When La2Ni3P4 (P-4m2) is calculated with DFT (r2SCAN), the K_0 is 126 GPa.
When (C2H10N2)Br2 (C2/m) is calculated with r2SCAN+rVV10, the K_0 is 19 GPa.